DFT results

| compound | symmetry | observed | theory | computed VBM–CBM gap [eV] |
|---|---|---|---|---|
| CrAgF4 | Cmmm | - | r2SCAN+U | 2.30 |
| U3PaNa4N8 | R-3m | - | hybrid DFT (HSE06) | 2.62 |
| K2MoO3(C2O4)·H2O | P21/c | - | hybrid DFT (HSE06) | 4.47 |
| K3Ag2CeCl9 | P-3m1 | - | hybrid DFT (HSE06) | 1.08 |
| ScNbNi14 | P4/mmm | - | DFT (r2SCAN) | 0.00 |
| CaB4O7 | Pmn21 | - | GW (G0W0@r2SCAN) | 10.66 |
| β-TiLi3F6 | - | - | hybrid DFT (HSE06) | 3.45 |
| PbS | P21/m | PbS (NaCl type, Fm-3m): band gap = 0.42 eV (300 K, direct) | hybrid DFT (HSE06) | 1.23 |
| VZnF5 | C2/c | - | hybrid DFT (HSE06) | 3.75 |
| CoMnCr4S8 | F-43m | - | DFT (r2SCAN) | 0.92 |
| CsHBr2 | I4/mcm | - | r2SCAN+rVV10 | 5.23 |
| Mn5MoW2B2 | P4/mbm | - | DFT (r2SCAN) | 0.00 |
| Rb3CoF6 | C2/m | - | r2SCAN+U | 2.58 |
| C16H24AgKN4O12 | I4/m | - | hybrid DFT (HSE06) | 3.41 |
| MgCo3P4O14 | P21/c | - | hybrid DFT (HSE06) | 4.36 |
| Fe4Sr4O11 | Cmmm | - | hybrid DFT (HSE06) | 1.64 |